corundum (Al2O3), C–C defect pair (C_O–C_O), charge -1, spin 1/2, about C1 symmetry, nucleus: Al with 5 O at 1.87 to 2.05 Å and 1 C at 1.92 Å, 2.76 Å from the atom with the most spin; DD-PBE0 on HSE06 geometries; quadrupole coupling eQVzz/h of ²⁷Al -10.1 MHz; net spin on the atom (in its Voronoi cell) 0.047 electrons
wurtzite AlN (P63mc), Cr on Al's site, charge -2, spin 5/2, about C3v symmetry, nucleus: Al with 4 N at 1.81 to 1.92 Å, 3.09 Å from the atom with the most spin, mean of 6 alike; HSE06; quadrupole coupling eQVzz/h of ²⁷Al -7.32 MHz; field-gradient asymmetry η 0.20; net spin on the atom (in its Voronoi cell) 0.034 electrons; net s spin on the atom (in its PAW sphere) 0.001 electrons; net p spin on the atom (in its PAW sphere) 0.004 electrons; net d spin on the atom (in its PAW sphere) 0.005 electrons